1. Ni$_{5}$S$_{8}$ (R$\bar{3}$m, no. 166): PBE enthalpy of formation -0.2 eV per atom
2. YZrPd2 (Pmmn): r2SCAN magnetic moment 0.0 μB per atom
3. PrNiAs$_{2}$ (P2$_{1}$/m, no. 11): PBEsol ρ 7.55 g/cm^3, total DOS at the Fermi energy 0.87 per eV per atom
4. RhInSn(101) surface (I4/mmm, no. 139): r2SCAN vacuum work function 4.3 eV
5. K$_{2}$Zn$_{2}$O$_{3}$ (P2$_{1}$/c, no. 14), neutral V$_\text{O}$: r2SCAN formation energy of a vacancy of the most electronegative species 4.56 eV, net moment change per monovacancy (ΔM$_{vac}$) 0.00 μ_B
6. ScGa$_{2}$AlO$_{6}$ (R3, no. 146): r2SCAN ρ 5.20 g/cm^3, E$_{compound}$ − E$_{competing}$ phases 55 meV/atom, E$_{coh}$ 5.79 eV per atom
7. LiSrHfPd(001) surface (P4/nmm, no. 129): learned potential, on a structure that it relaxed and DFT didn't MLIP adsorption energy of N (MLIP-relaxed structure, no DFT relaxation) -1.56 eV
8. OsPtSi(011) surface (Pnma, no. 62): r2SCAN E$_{surf}$ 2.2 J/m²
9. SiO2: α-quartz with 1 B, 1 Na and 1 H added, and 1 O removed, in charge state +2, structure ad0a67: PBEsol net change in energy since the start 0.16 eV
10. triclinic magnesium pyrovanadate: r2SCAN electron polaron level below the CBM 1.76 eV, self-trapping energy E$_{ST}$ for electrons 0.82 eV, energy level below the CBM of an electron self-trapped on V 1.76 eV
11. ZrBe2 (P6/mmm), (10-11) surface: r2SCAN E$_{surf}$ 1.9 J/m²
12. inverse perovskite Ba$_{3}$PbO(211) surface: PBE E$_{surf}$ 0.5 J/m²